With r2SCAN-L, we obtain for Dy2S2Te [I4/mmm] (on the lattice of Ce2S2Te) a DOS within ~0.2 eV of E_F of 1.126 states/eV per atom, a spin polarisation in the vicinity of the Fermi level of -62.60 % and a max. atomic spin moment m_s of 4.652 μ_B.